DFT results

With PET-MAD-S 1.6 (machine-learned potential), we obtain for Ti2SiGe (C2/m) a modulus of rigidity (Hill average) of 38.63 GPa and a VRH Young's modulus of 104.9 GPa. With optB88-vdW, we obtain for trigonal Pt4Au3Ag2Sn3 (P-3m1) (under 6 GPa) a DOS near E_F (about ±0.4 eV) of 0.385 states/eV per atom. Calculations on trigonal GeSi3C3Sn (P3m1) (under 3 GPa) with PBEsol yield a DOS near E_F (about ±0.2 eV) of 0.175 states/eV per atom. Calculations on tetragonal CoNiSi4 (P4/mmm) with PBEsol yield a V/N of 13 Å^3/atom.